{"compound": "Ca1 Mn2 O6 Sr1", "space_group": "P21/m", "system": "partner: Pt(111)", "method": "a learned potential, on a structure that it relaxed and DFT didn't", "work of adhesion to Pt(111) by a learned potential, on a structure that it relaxed and DFT didn't [J/m²]": 1.50, "wetting ratio with Pt(111) by a learned potential, on a structure that it relaxed and DFT didn't": 0.34, "energy of the interface with Pt(111) by a learned potential, on a structure that it relaxed and DFT didn't [J/m²]": 1.94}